Simulation summary

When monoclinic Ba2Cd2BiAsF2 (space group P21/m, no. 11) (superlattice, 2/2 stacking) is calculated with DFT (PBE), the calculated band gap is 0.40 eV.

We ran PBE0@PBE on orthorhombic ordered HfSi0.5Ge0.5O4 (space group Cmmm, no. 65) (superlattice, 2/2 stacking) and found that its calculated band gap is 4.16 eV.

When a two-dimensional (2D) nanosheet of SnBiSbTe4 (double layer, interlayer rotation 180°, Te over a subsurface Te site) is calculated with HSE06@PBE, the calculated band gap is 0.73 eV.

We ran GW (G₀W₀@PBE) on zinc blende GaAs (space group F-43m, no. 216) and found that its calculated band gap is 0.96 eV. Experimentally, it has a band gap of 1.4 eV (300 K).

When trigonal Pb2MnSe2Te (space group P3m1, no. 156) is calculated with HSE06 hybrid DFT, the calculated band gap is 0.46 eV.

We ran PBEsol+D3(BJ) on a two-dimensional (2D) nanosheet of ordered In0.5Ga0.5S (bilayer, 180° twist, S on top of S) and found that its calculated band gap is 1.46 eV.

We ran HSE06@PBE on a two-dimensional (2D) nanosheet of ordered InSe0.5S0.5 (2L, θ = 180°, Se atop S) and found that its calculated band gap is 1.98 eV.

We ran DFT-LDA on a two-dimensional (2D) nanosheet of PtSe2 (bilayer, 0° twist, Se over deeper-lying Se) (remark: doubtful: the gap is so narrow that the bands may be crossed or inverted) and found that its calculated band gap is 0.14 eV.